HgAgSbS3 in Cc by PET-OMAD-S (machine-learned potential) -> bulk modulus K 33 GPa
Re3S4Cl in P-1, +1.5% biaxial strain in the (001) plane by PET-OMAD-S+D3(BJ) (machine-learned potential) -> mean atomic volume 19 Å^3/atom
WSeTe, ultrathin sheet by PBE (remark: doubtful) -> ionization energy 5.3 eV
NbTaTiN3 in P3m1 by PET-OMat-S (machine-learned potential) (remark: without LO-TO splitting) -> maximum zone-center phonon frequency (no LO-TO splitting) 537 cm⁻¹
yttrium scandate in P63/mmc by PBEsol -> polycrystalline shear wave velocity 4.002 km/s, θD from elastic constants 562.3 K
magnesium metasilicate in R3c, -1.6% uniaxial strain along [1-100] by PBEsol -> computed minimum direct energy gap 5.571 eV; vs experiment: unstrained MgSiO3 (enstatite, Pbca): band gap = 8.8 eV (300 K, normal-incidence specular reflectance)
Nb2BiTaLi4O12 in R3, -1.5% uniaxial strain along [0001] by optB88-vdW (remark: doubtful) -> hole effective mass (harmonic mean over directions) 3.160 m0
TaHfC2 in P-4m2 by PBE -> computed bandgap 0.0 eV
B3AlN2P2 in P3m1 by PBEsol -> hole effective mass (harmonic mean over directions) 0.377 m0, shear modulus (VRH average) 121.7 GPa, Young's modulus (Voigt–Reuss–Hill average) 301.6 GPa, elastic tensor component C11 359.5 GPa, elastic tensor component C12 136.6 GPa
W2SSe3 in Pmm2 by GFN1-xTB (tight binding) -> total energy with respect to the Pmn21-ordered phase 1.253 meV/atom
NbVO4 in Pmma, +3% uniaxial strain along [010] by PBE -> net magnetization 0.3 μB/atom
hexagonal tungsten carbide, at 12 GPa by PBE -> c-axis resistivity–mean free path product 28.41 10⁻¹⁶ Ω m²
TiTaNbC3 in P3m1, +2.25% biaxial strain in the (10-10) plane by LDA -> mean atomic volume 11 Å^3/atom
La3AlO6 in Cm by MACE-MPA-0 (machine-learned potential) -> mean atomic volume 15 Å^3/atom
TaMnPSb in P3m1, at 2 GPa by r2SCAN+rVV10 -> net magnetization 0.5 μB/atom
InLaN2 in P4/mmm, at 6 GPa by r2SCAN -> mean atomic volume 15 Å^3/atom
germanium selenide, ultrathin sheet, on the lattice of GeS by PBE -> electron band mass 0.20 m0
YAl4BN6 in P3m1 by revPBE (remark: doubtful) -> electron band mass 0.44 m0
MnPtCo6 in P4/mmm by SevenNet-0 (machine-learned potential) -> minimum optical phonon frequency ω_min at the Γ point (imaginary modes negative) 76.42 cm⁻¹
Al6AgAuHf4 in C2/m, -2% biaxial strain in the (001) plane by PBEsol -> average in-plane stress (tensile positive) -6.263 GPa
Nb2BaP2O11 in R-3m by PBE -> electron band mass 0.76 m0
Ti2CN in R-3m, +1.2% uniaxial strain along [1-100] by GFN1-xTB (tight binding) -> mean atomic volume 10 Å^3/atom
Zr3TiN2 in Imma, Imm2 order by PET-MAD-S 1.6 (machine-learned potential) -> total energy with respect to the Amm2-ordered phase 4.782 meV/atom
Al3InAs4 in P2/m, at 5 GPa by PBEsol -> mean atomic volume 18 Å^3/atom